Simulation summary

* Si, C(Si)-Cl(i) associate, net spin 0 μB at charge +1 and 1 μB at charge 0: HISS (remark: from an extrapolated curve; such values missed their lab check) lattice relaxation energy in charge state 0, starting from the relaxed structure of charge state +1 0.16 eV, S_HR in charge state 0, from the geometry of charge state +1 7.0
* bare Pt(111), ordered monolayer of the carboxylic acid C7H5F9O2 (R-COOH → RCOO* + ½ H2, R = 1H,1H,2H,2H-perfluorohexyl), 2.5 molecules per nm², 1 per cell: rev-vdW-DF2 number of gauche defects in the chains 0 per cell, average number of bonds between adsorbate and surface, N_b 2 per molecule, average O–Pt bond length (molecule–surface) 2.10 Å
* gaseous ZrMeF3, name: trifluoro(methyl)zirconium: binary-encounter-Bethe (BEB) theory on G0W0 levels//ωB97X-D3(BJ) (remark: not checked against measurements) total electron-impact ionization cross section Q_ion(100 eV) 10.5 Å², total electron-impact ionization cross section Q_ion(200 eV) 9.18 Å², total electron-impact ionization cross section Q_ion(500 eV) 5.83 Å², total electron-impact ionization cross section Q_ion(1000 eV) 3.65 Å²
* gaseous Ge(hmds)2, name: bis(bis(trimethylsilyl)amido)germanium: G0W0@ωB97X-D3(BJ)//ωB97X-D3(BJ) binding energy of occupied level 1 counted down from the HOMO, degenerate levels counted once 8.0 eV, binding energy of occupied level 2 counted down from the HOMO, degenerate levels counted once 9.1 eV, binding energy of occupied level 3 counted down from the HOMO, degenerate levels counted once 9.4 eV, binding energy of occupied level 4 counted down from the HOMO, degenerate levels counted once 10.3 eV, binding energy of occupied level 5 counted down from the HOMO, degenerate levels counted once 10.6 eV, binding energy of occupied level 6 counted down from the HOMO, degenerate levels counted once 10.8 eV
* wurtzite AlN (P63mc), K on Al's site, charge -1, spin 1/2, about Cs symmetry, nucleus: Al with 4 N at 1.86 to 1.89 Å, 1.88 Å from the atom with the most spin, mean of 2 alike: PBEsol on HSE06 geometries (remark: the isotropic part lacks core polarization) ²⁷Al isotropic hyperfine coupling constant -19.5 MHz, axial part b of the aluminum-27 hyperfine interaction (A∥ = A_iso + 2b) 0.55 MHz
* reaction of Al(CH3O)(CH3)2 with CH3OH to form Al(CH3O)2(CH3) and CH4 in the gas phase: ωB97M-V//ωB97X-D3(BJ) Eckart κ(T) for the highest transition state at T = 100 °C 1, Eckart κ(T) for the highest transition state at T = 200 °C 1, Eckart κ(T) for the highest transition state at T = 300 °C 1, Eckart κ(T) for the highest transition state at T = 400 °C 1
* B monomer on Mo(100): PBEsol nearest Mo neighbor distance in the transition-state geometry of the most favorable hop 2.09 Å, z_TS − z_top(clean) for the lowest-barrier hop 0.38 Å, Bader charge at the saddle point of the lowest-barrier hop -0.66 e, Hirshfeld spin moment (absolute value) of the diffusing adatom at the top of the lowest hopping barrier 0.00 μ_B
* hydroxylated α-Al2O3(0001), with 15.3 bridging OH per nm², then modified (added HCl: 0.7 per nm²), recoil ejection of Cl from the surface, kick along the outward normal to the Cl atom, which has no covalent bonds to the surface and is outermost, 1.37 nm² cell at 0 K, one trajectory after a recoil of 6.084 eV: r2SCAN molecular dynamics sphere-integrated magnetic moment on the Cl after 10.3 fs 0.00 μ_B, sphere-integrated magnetic moment on the Cl after 19.3 fs 0.00 μ_B, sphere-integrated magnetic moment on the Cl after 28.3 fs 0.00 μ_B, sphere-integrated magnetic moment on the Cl after 38.8 fs 0.00 μ_B, sphere-integrated magnetic moment on the Cl after 50.8 fs 0.00 μ_B
* gaseous AlMe2I, name: iododimethylaluminium: G0W0@ωB97X-D3(BJ)//ωB97X-D3(BJ) binding energy of occupied level 1 counted down from the HOMO, degenerate levels counted once 9.6 eV
* Mo3Si (Pm-3n, No. 223), Ge(Mo) center: PBEsol on r2SCAN geometries (remark: not checked against measurements) dissolution energy of Ge with elemental bulk Ge and Mo as reference states 1.91 eV
* MgO, N(O)-Na(Mg) associate, charge +1, spin 1/2, about Cs symmetry, nucleus: N with 1 O at 1.46 Å, 4 Mg at 1.96 to 2.38 Å and 1 Na at 2.70 Å, part of the defect and with the most spin: r2SCAN on HSE06 geometries (remark: this charge is never the stable one) C_Q(¹⁴N) -9.08 MHz, Voronoi spin population of the atom 0.715 electrons
* gas-phase dissociation Co(CO)2(NO)(NCMe)⁻ (in loosely held pieces) → Co(CO)(NO)(NCMe)⁻ (rearranged) + CO, NCMe: acetonitrile: ωB97M-V//ωB97X-D3(BJ) (remark: not checked against measurements; the double hybrid and the other functionals disagree; the ion may have a lower form; spin-contaminated) dissociation energy at 0 K 1.20 eV
* bare Rh(111) substrate, ordered monolayer of the thiol C10H5F17S (R-SH → RS* + ½ H2, R = 1H,1H,2H,2H-perfluorodecyl): optB88-vdW on rev-vdW-DF2 geometries (remark: not checked against measurements; a small difference, which magnifies errors) differential reaction energy per molecule from 2.30 to 2.68 molecules/nm² (negative = favorable) -3.6 eV, differential reaction energy per molecule from 2.68 to 3.22 molecules/nm² (negative = favorable) -3.1 eV
* In-Zn-O in the amorphous phase (In:Zn at. ratio 2:1), O atom (bonded to 2 In and 1 Zn; to 2 In and 2 Zn without the defect; 3.45 Å from the defect) at an O vacancy (charge +2; the missing O was bonded to 3 In; nearest metals In at 2.1 Å, In at 2.5 Å, In at 2.8 Å, Zn at 3.0 Å and Zn at 3.3 Å): HSE06 on r2SCAN geometries (remark: such values missed their lab check; a learned potential made the glass; includes a lasting rearrangement of the glass) ¹⁷O QCC (C_Q) 5.09 MHz
* zircon-type HfSiO4, F(O)-V(O) associate, charge 0, spin 1/2, about Cs symmetry, nucleus: Hf with 6 O at 2.09 to 2.26 Å and 1 F at 2.27 Å, 3.05 Å from the atom with the most spin: PBEsol on HSE06 geometries (remark: hardly checked against measurements for such a metal; this charge is never the stable one; the orbital term is left out, and may be large; the isotropic part lacks core polarization) ¹⁷⁷Hf Fermi contact hyperfine interaction 122 MHz, ¹⁷⁷Hf anisotropic hyperfine parameter b (A∥ = a + 2b) 9.01 MHz
* the reaction AlI2* → AlI* + I* on Al-terminated D023-ZrAl3(110): harmonic transition-state theory on rev-vdW-DF2 (remark: this method missed its lab check on barriers) log10 k_f(200 °C) in s⁻¹ 10.7, log10 k_f(300 °C) in s⁻¹ 11.0, log10 k_f(400 °C) in s⁻¹ 11.2, log10 of the reverse rate constant in s⁻¹ at 300 °C, per site at unit coverages 11.6